1. YSc2O4 (Pm): r2SCAN meta-GGA calculated density 4.97 g cm⁻³, signed distance to the hull of all other phases (positive above) 64 meV per atom, atomization energy per atom 6.98 eV/atom, total DOS at the Fermi energy 0.09 per eV per atom
2. NaMn6O8(PO4) (I4_1/acd): r²SCAN+U bulk modulus K 170 GPa
3. Ti8MnPd3In4 (P4/mmm), (210)-oriented surface: r2SCAN meta-GGA γ_surf 1.55 J/m^2
4. BaNi2SiO6 (C2/m): r²SCAN+U average volume per atom 12.2 A^3/atom
5. calcite-type FeBO3 (R-3c): r²SCAN+U max. AM spin splitting 0.34 eV, mean altermagnetic spin-splitting energy ⟨ΔE⟩ 0.057 eV, energy of the lowest non-altermagnetic order relative to the lowest altermagnetic order 38.2 meV per magnetic atom
6. Zn2Ni2O5 (Pc): r²SCAN+U calculated density 5.86 g cm⁻³, signed distance to the hull of all other phases (positive above) 90 meV per atom, total DOS at the Fermi energy 0.15 per eV per atom
7. Th2OsH3O2 (Immm): r²SCAN+rVV10 bulk modulus K 159 GPa
8. RePdP2 (Pnma): r²SCAN+rVV10 magnetization M 0.00 μB per atom